First-principles data

formula; case; theory; remark; result
a free-standing (111) film of 5 cation layers cut from polar orthorhombic (Pca21) HfO2; polar axis c, with 4 H2O taken up on each face per 45 Å² cell; r2SCAN+rVV10; not checked against measurements; "mean bond distance to the cations for 2-coordinate OH on the positively polarised face 2.18 Å; average Bader charge of OH coordinated to 2 cations on the positively polarized surface -0.71 e; mean bond distance to the cations for 3-coordinate OH on the positively polarised face 2.28 Å; average Bader charge of OH coordinated to 3 cations on the positively polarized surface -0.69 e; mean M–(μ_1-H2O) distance on the P+ side 2.41 Å; average QTAIM charge of H2O with 1 cation neighbor at the surface with positive polarization charge -0.01 e"
free-standing Hf0.5Zr0.5O2 slab (parent phase: monoclinic P21/c, orientation: (-111), cation layers: 5); Hf and Zr in alternate planes, with 1 HF taken up on each face per 44 Å² cell; r2SCAN+rVV10; "not checked against measurements; sensitive to the arrangement of H"; "mean bond length of OH with 2 nearest-neighbour cations at the face of higher vacuum energy 2.17 Å; mean Bader charge on OH coordinated to 2 cations on the higher-vacuum-level side -0.68 e"
free-standing ZrO2 slab (parent phase: monoclinic P21/c, orientation: (100), cation layers: 6); with 2 H2O taken up on each face per 28 Å² cell; r2SCAN+rVV10; not checked against measurements; "average bond length of surface OH bridging 2 metal atoms 2.13 Å; average Bader charge of surface OH bonded to 2 cations -0.67 e; mean metal–ligand bond length of surface H2O species attached to 1 metal centre 2.22 Å; net Bader charge averaged over surface H2O units each bonded to 1 metal ion -0.01 e"